Simulation summary

SrMg3SiN4 [I41/a] was studied in r²SCAN, where its gap slope with pressure equals 52.5 meV/GPa, its calculated gap slope with log volume equals -6.76 eV, its calculated least direct gap slope with log volume equals -7.13 eV and its hydrostatic bulk modulus equals 129 GPa.
yttrium oxyorthogermanate [C2/c, #15] was studied in r²SCAN, where its electron mass (at 16° from the normal to the bc plane) equals 0.45 m_e, its electron mass (along b) equals 0.49 m_e and its electron mass (at 16° from c) equals 0.53 m_e.
Ca2BiF [P2_1/c, #14] was studied in r2SCAN+rVV10, where its elastic constant (C46) equals -0.7 GPa.
HfTiAg2 [P4mm, #99] was studied in r²SCAN, where its electrons per atom (filled shells, Hf 5d) equals 3.2, its band centre from the Fermi level (filled shells, Hf 5d) equals -1.78 eV, its electrons per atom (filled shells, Ti 3d) equals 2.9, its band centre from the Fermi level (filled shells, Ti 3d) equals -1.29 eV, its electrons per atom (filled shells, Ag 4d) equals 9.7 and its band centre from the Fermi level (filled shells, Ag 4d) equals -5.39 eV.
Within r2SCAN+rVV10, Ca3As4 [Fdd2, #43] is found to have an electron mass (along c) of 0.26 m_e, an electron mass (along b) of 0.28 m_e and an electron mass (along a) of 1.1 m_e.
Zr3ZnS [Cmcm, #63] was studied in r²SCAN, where its mean interband ε2 from 800 to 2500 nm equals 31.
Within r²SCAN, NpO2Cl2 [Pnma, #62] is found to have a volume of 21 Å³ per atom.
CsHgAsSe3 [P2_1/c, #14] was studied in r2SCAN+rVV10, where its nearest neighbours (As–Se) equals 2.38 Å, its nearest neighbours (Hg–Se) equals 2.60 Å and its nearest neighbours (Cs–Se) equals 3.64 Å.
La5PdSe4 [I4/mmm, #139] was studied in r2SCAN+rVV10, where its states at the Fermi level per eV per atom of its element (La 5d) equals 1.00, its states at the Fermi level per eV per atom of its element (La 4f) equals 0.15, its states at the Fermi level per eV per atom of its element (Pd 4d) equals 0.20 and its states at the Fermi level per eV per atom of its element (Se 4p) equals 0.059.
Cr3O5(OH) [Cm] was studied in r2SCAN+U, where its energy of formation equals -2.0 eV per atom.
Within r²SCAN, Mg2PdIn [P4/mmm, #123] is found to have an electrons per atom (filled shells, Pd 4d) of 9.7, a band centre from the Fermi level (filled shells, Pd 4d) of -3.33 eV, an electrons per atom (filled shells, In 5s) of 1.4, a band centre from the Fermi level (filled shells, In 5s) of -5.53 eV, an electrons per atom (filled shells, In 5p) of 2.8 and a band centre from the Fermi level (filled shells, In 5p) of -3.02 eV.
Within r2SCAN+U, Sr2CoTaO6 [Fm-3m, #225] is found to have a bulk modulus of 191 GPa.
Within r²SCAN, LaHfFe10 [Pmmm, #47] is found to have a resistivity times mean free path along worst axis of 29.4 ×10⁻¹⁶ Ω m² and a spin polarisation of current of 41 %.
Within r²SCAN, Fe3Sn2S2 [R-3m] is found to have a magnetisation of 0.72 T and a spin polarisation at Fermi level of -51 %.
Ti2Mn3Fe [R-3m] was studied in r²SCAN, where its unscreened plasma energy of free electrons equals 2.97 eV, its lowest plasmon equals 9.89 eV, its plasmonic quality −ε1/ε2 at 633 nm equals 0.09, its sunlight absorbed by an opaque piece equals 38 %, its daylight through a 10 nm film equals 16 % and its width of hyperbolic range equals 0.00 eV.
InAlRuO6 [P-31c] was studied in r²SCAN, where its mean spins with what they induce (Ru) equals 1.99 μB.
Within r²SCAN, TaNbO5 [P2_1/c, #14] is found to have an electron density of states mass of 1.5 m_e, an effective density of conduction states at 300 K of 4.5e+19 per cm³, a distance to the next conduction band of 0.00 eV, a hole mass of 4.1 m_e, a hole density of states mass of 6.9 m_e and an effective density of valence states at 300 K of 4.5e+20 per cm³.
Within r²SCAN, RbAg2HfF8 [C2/m, #12] is found to have a field gradient Vzz (Hf) of -6.86 ×10²¹ V/m², a field gradient's asymmetry (Hf) of 0.45, a quadrupole coupling size (Hf) of 559 MHz and a highest NQR line (Hf) of 117 MHz.
Within HSE, NaNd(SO4)2 [P-1, #2] (remark: 4f levels left out) is found to have a calculated band gap of 7.5 eV.
YRuCu [Imma, #74] was studied in r²SCAN, where its interband ε2 (3 eV) equals 16 and its interband ε2 (5 eV) equals 7.4.
Within r2SCAN+U+rVV10 shifted to the HSE06 gap, Cr3TeI6Br [P3m1] is found to have a refractive index at long wavelengths of 2.66, an electronic permittivity of 7.05, a refractive index at 589 nm of 3.27, a birefringence at long wavelengths of 0.128, a birefringence at 589 nm of 0.136 and an onset of direct absorption at 1 per μm of 1.75 eV.
Within r²SCAN, Sm3Mn4Sn4 [Immm, #71] (remark: metallic, and in good metals electrons carry most of the heat) is found to have a bulk over shear modulus of 1.58, a longitudinal sound speed of 4.22 km/s, a transverse sound speed of 2.48 km/s, a mean sound speed of 2.74 km/s, a Debye temperature of 287 K and a minimum lattice thermal conductivity of 0.63 W/(m K).
CoCr3Te8 [C2/m, #12] was studied in r2SCAN+rVV10, where its nearest neighbours (Co–Te) equals 2.57 Å and its nearest neighbours (Cr–Te) equals 2.68 Å.
Within r²SCAN, Y2RhPt3Al4 [P-4m2, #115] is found to have a states at the Fermi level of 0.64 per eV per atom.